When K3Y2BiS6 (C2/m) is calculated with HSE, the calculated least direct gap is 3.89 eV, the calculated band gap with spin-orbit coupling is 3.12 eV and the calculated least direct gap with spin-orbit coupling is 3.15 eV.
We ran r²SCAN on NiPt$_{3}$ (Imm2) and found that its interband ε2 (3 eV) is 13 and its interband ε2 (5 eV) is 5.4.
When Zr8C3N3S2 (P-3m1) is calculated with r²SCAN, the unscreened plasma energy of free electrons is 3.05 eV, the least unscreened plasma energy over polarisations is 2.46 eV, the lowest plasmon is 21.05 eV, the plasmonic quality −ε1/ε2 at 633 nm is 0.33, the sunlight absorbed by an opaque piece is 41 % and the daylight through a 10 nm film is 32 %.
We ran r²SCAN with spin–orbit coupling on CsLi$_{2}$Cd$_{2}$Cl$_{7}$ (I4/mmm) and found that its valence spin splitting is 0.00 meV, its valence spin splitting coefficient α is 0.00 eV Å, its conduction spin splitting is 0.00 meV and its conduction spin splitting coefficient α is 0.00 eV Å.
When UMg$_2$Li$_3$S$_6$ (C2/m) is calculated with r²SCAN, the field gradient Vzz (Mg) is 0.081 ×10²¹ V/m², the field gradient's asymmetry (Mg) is 0.46, the quadrupole coupling size (Mg) is 0.390 MHz and the highest NQR line (Mg) is 0.113 MHz.
We ran r²SCAN on Mg$_{4}$Pd$_{4}$Si$_{3}$ (C2/c) and found that its nearest neighbours (Pd–Si) is 2.36 Å and its nearest neighbours (Mg–Si) is 2.77 Å.
When MgPt3(SO4)6 (R3) is calculated with r²SCAN, the energy above hull is 16 meV/atom, the cohesive energy is 4.30 eV/atom, the density is 4.49 g/cm³ and the formation energy with spin-orbit coupling is -1.223 eV/atom.
When Ba$_{5}$Er$_{2}$Al$_{2}$ZrO$_{13}$ (P6$_{3}$/mmc) is calculated with r²SCAN (remark: 4f levels left out), the calculated band gap is 2.95 eV.